DFT results

At the optB88-vdW//rev-vdW-DF2 level, the reaction HCHO* → HCO* + H* on Ru(0001) precovered with 1.9 chd per nm² (1.59 nm² cell, chd: 1,3-cyclohexadiene) (remark: the same calculation in rev-vdW-DF2 missed its lab check on clean surfaces' barriers; any barrier to entering the layer is left out) shows an E<sub>TS</sub> relative to the gas-phase reactant of -1.30 eV.
According to r2SCAN+rVV10, the etch step (*O)3Si(OH) + H2O(g) + H2O(g) → (*O)2Si(OH)2 + *OH + H2O(g) (H2O breaking the Si-O back bond, with a second H2O as the proton's relay) on amorphous SiO2 with 1.4 free OH per nm² (at the Si that starts bonded to O at 1.62, O at 1.63, O at 1.65 and O at 1.66 Å, whose 1.66 Å bond breaks, 1.45 nm² cell) (remark: one patch of a glass that a learned potential made; one site of one small amorphous model; the surface is metastable, as it has a lower form) has a Si-O distance at the transition state (a bond that the reaction forms) of 1.74 Å, an O-H distance at the TS (shorter of the two bonds formed) of 1.29 Å, an O-H bond length at the saddle point, longer of two new bonds of 1.63 Å, an O-H distance at the TS (shorter of the two bonds cleaved) of 1.01 Å, an O-H distance at the TS (longer of the two bonds cleaved) of 1.13 Å and a scissile Si–O bond length in the transition structure of 2.14 Å.
At the r2SCAN+rVV10//rev-vdW-DF2 level, the reaction Rh(C2H4)2(Cp)* → Rh(C2H4)2* + (Cp)* on Rh(111) precovered with 3.8 NH per nm² (1.57 nm² cell) (remark: the same calculation in rev-vdW-DF2 missed its lab check on clean surfaces' barriers; the energy of spin polarization is rev-vdW-DF2's; any barrier to entering the layer is left out; only an estimate, as no saddle converged; the slab's lower magnetic state isn't used) shows an E<sub>TS</sub> relative to the gas-phase reactant of -0.24 eV.
According to PBEsol on r2SCAN geometries, Cr in solid solution in Al1 Mo3 in No. 223 (rich limits set by the pure elements or spontaneous vacancies, ignoring other compounds) (remark: the same calculation in r2SCAN missed its lab check; this route is in doubt) has an activation energy for Mo-vacancy-mediated diffusion at equilibrium under Mo-rich conditions, referenced to the most stable site of 6.46 eV and a Q (V_Mo mechanism, equilibrium, Al-rich, from the most stable site) of 6.14 eV.